According to PBEsol, Ag3BrI2 in Imm2 has a mean electron mass of 0.16 electron masses.

According to PBEsol, a (001) surface slab of ZnNi₄O₅ (about 7 Å thick ({110} on the underlying cubic axes), with Fe for the outermost Ni) has a mean distance to the nearest neighbour of 2.042 Å, a height between the outermost atoms of 6.016 Å and a distance from a replaced site to the nearest atom of the rest of the film of 2.042 Å.

At the LAK level, AlCr₂Ti₂C₃ MAX phase shows a density of states within about 0.4 eV of the Fermi level of 0.324 states/eV per atom, a spin polarisation near the Fermi level of 33.49 % and a largest spin moment on one atom of 2.325 μB.

At the HSE06 level, the (001) surface of YLF in I4₁/a, no. 88 (8.0 Å film) shows a surface energy of 0.7 J/m².

At the HISS level, the (112̄0) surface of NbZrHf₂N₄ in P6̄m2, no. 187 (7.7 Å film) (remark: doubtful: it includes the strain energy of another functional's geometry) shows a surface energy of 2.5 J/m².

At the LDA level, a (110) film of Zr2NbAg (about 7 Å thick, with Cd for the outermost Ag) shows a work function of 4.0 eV.

At the HSE12s level, NdSBr in P21/c shows a net moment of 1.0 μB per atom.

According to PBEsol, the (10-11) surface of Nb6Ru7 in R-3m (4.4 Å film) has a surface energy of 2.8 J/m².

At the PET-OMat-S (machine-learned potential) level, a neutral cesium-site vacancy (next to 3 As and 9 Cs) in cesium arsenide in P6₃cm, no. 185 (24-atom cell, Cs-rich) shows a defect formation energy of 0.5 eV.

According to r²SCAN+D3(BJ)-ATM+SOC, the (001) surface of Zr2Pd2Au in Cmcm (7.3 Å film) has a theoretical band gap of 0.0 eV.

According to PBEsol, a (010) film of FeCoSi (about 7 Å thick, with Rh for the outermost Co) has a mean distance to the nearest neighbour of 2.338 Å, a height between the outermost atoms of 6.200 Å and a distance from a replaced site to the nearest atom of the rest of the film of 2.422 Å.

At the PBEsol level, Nb₂Te in C2/m, no. 12 shows a volume of 20 Å³ per atom.

At the r²SCAN+rVV10 level, the (110) surface of Mn₃Ta₂Hf in P4/mmm, no. 123 (6.5 Å film) shows a density of states within about 0.2 eV of the Fermi level of 0.676 states/eV per atom, a spin polarisation near the Fermi level of -20.60 % and a largest spin moment on one atom of 2.873 μB.

According to r²SCAN+SOC, PtIrLa₃ in C2/m, no. 12 has a density of states within about 0.2 eV of the Fermi level of 0.704 states/eV per atom.

According to HSE12s, MgZn2-type Os₂Ce has a density of states within about 0.4 eV of the Fermi level of 0.769 states/eV per atom.

According to HSEsol, a vanadium substitutional on iron in cubic perovskite strontium ferrate(IV) (1 in 7) has a density of states within about 0.4 eV of the Fermi level of 0.067 states/eV per atom, a spin polarisation near the Fermi level of 99.82 %, a net spin moment of the cell of 25 μB and a largest spin moment on one atom of 3.639 μB.